With BEEF-vdW, we obtain for molybdenum substituting for zirconium in LaZrN2 [R-3m, No. 166] (1 in 7) a DOS within ~0.4 eV of E_F of 0.298 states/eV per atom.

With PET-OMat-S (machine-learned potential), we obtain for Pt2B [Pnnm, No. 58] a cell volume per atom of 13.3 Å3/atom.

With r²SCAN, we obtain for aluminum substituting for gallium (site 4 of 4) in In3Ga4P7 [R3m, No. 160] (1 in 12) an a-axis lattice constant of 3.990 angstrom, a lattice parameter c of 68.78 angstrom, an average of the 4 shortest interatomic distances from the doping site of 2.403 angstrom and a volume change per atom of 0.050 %.

Calculations on silver substituting for rhodium (next to 6 Lu and 3 Sn) in LuRhSn [P31m, No. 157] (1 in 9) with r²SCAN (remark: doubtful) yield a substitution energy E_sub of 0.96 eV.

Calculations on bromine substituting for sulfur (site 3 of 4) in In5S7 [C2/m, No. 12] (1 in 21) with r²SCAN yield an a-axis lattice constant of 12.77 angstrom, a b-axis lattice constant of 3.802 angstrom, a lattice parameter c of 11.58 angstrom, an average of the 4 shortest interatomic distances from the doping site of 3.048 angstrom and a volume change per atom of 1.645 %.

With HSE06, we obtain for gallium substituting for indium in Ni3InSn2 [P6/mmm, No. 191] (1 in 6) a DOS within ~0.4 eV of E_F of 0.280 states/eV per atom.

With TM, we obtain for the (100) Cs2SnCl2I2 surface [I4/mmm, No. 139] (13.8 Å film) an ionization potential (IP) of 4.65 eV.

With HSE12s+SOC, we obtain for the (001) surface of LaRhSi [P213] (12.7 Å film) a calculated bandgap energy of 0.00 eV. Experiment gives bulk LaRhSi (cubic, P213) a band gap of 0 eV (a metal, no gap).

With r²SCAN, we obtain for Y2Ir3Zn [R-3m, No. 166] an a-axis lattice constant of 5.497 angstrom and a lattice parameter c of 12.19 angstrom.

With r2SCAN+SOC, we obtain for the (110) MgRh2Al surface [P4/mmm, No. 123] (4.2 Å film) a work function φ of 4.39 eV.

With r²SCAN, we obtain for the (100) ordered Sr3In0.5Al0.5 surface [I4/mmm, No. 139] (14.3 Å film) a calculated bandgap energy of 0.00 eV.

Calculations on the (110) CoNiSi surface [Pnma, No. 62] (5.9 Å film) with HSE03 yield a DOS within ~0.2 eV of E_F of 0.274 states/eV per atom, a DOS spin polarization near E_F of -5.66 % and a largest local spin magnetic moment μ_spin of 1.889 μB.

Calculations on Pt8In [I4/mmm] with GGA-PBEsol yield a C33 of 328.8 GPa, a C44 of 92.41 GPa, an isotropic Poisson ratio (VRH) of 0.370, a polycrystalline longitudinal elastic wave velocity v_l of 4.228 km s⁻¹, a transverse acoustic velocity v_T in polycrystalline form of 1.918 km s⁻¹ and a θ_D from elastic constants of 258.7 K.

With LDA, we obtain for the (100) MnFe2Ni3 surface [C2/m, No. 12] (14.9 Å film) (remark: doubtful: it includes the strain energy of another functional's geometry) a surface energy σ of 3.04 J/m^2.

Calculations on calcium substituting for sodium (site 4 of 4) in Na4MgGe2Se6 [C2, No. 5] (1 in 8) with GGA-PBEsol yield a substitution energy E_sub of -0.93 eV.

With LDA, we obtain for a neutral germanium-on-silicon antisite defect (next to 1 Ge and 3 Sn) in ordered Sn0.5Ge0.25Si0.25 [Pm, No. 6] (24-atom cell) a DOS within ~0.4 eV of E_F of 0.085 states/eV per atom.